ωB97M-V//ωB97X-D3(BJ) predicts that the dissociation of SiFCl2Br⁻ into SiFCl2⁻ and Br in the gas phase (remark: not checked against measurements) has a ΔE_diss(0 K) of 1.91 eV.